Simulation summary

When the reaction Ni(CO)* → Ni* + CO* on Ni-terminated δ-Ni2Si(100) (axes b < a < c) is calculated with rev-vdW-DF2, the TS Ni···C distance (bond cleavage) is 2.55 Å, the TS imaginary mode frequency with a frozen slab (absolute value) is 56 1/cm, the net charge on the adsorbate at the saddle point (Bader partitioning) is -0.32 e and the zero-point energy correction to the forward activation energy is -0.02 eV. When the band of the symmetric Si-C stretch of CH3 bonded to Si (one mode per cell) at the reacting site after the step Si-H* + SiMe3(NMe2) → Si-SiMe3* + HNMe2 on (2×1)-reconstructed Si(100) surface with each dimer atom capped by a single H (slab model with a cell area of 1.2 nm²) is calculated with GGA-PBEsol (remark: the product may have lower forms), the average length of the stretching bonds is 1.877 Å.